[r²SCAN with HSE06 band edges] ZnGa2Se4 in P-42m, antisite Se on the Ga sublattice (Se_Ga): (0/+) defect level above the top of the valence band = 0.83 eV, (0/+) defect level below the bottom of the conduction band = 1.34 eV, (-/0) defect level above the top of the valence band = 1.27 eV, (-/0) defect level below the bottom of the conduction band = 0.91 eV